DFT results

InIr₂O₆ (No. 65), (010) surface by r2SCAN => surface energy γ 0.8 J/m2
Hf9Ti3Os8Pd8 (C2/m), (001) surface by r2SCAN (remark: on (001), next to Hf and Pd) => final-state energy for H₂O dissociation onto adjacent sites (r2SCAN) -0.79 eV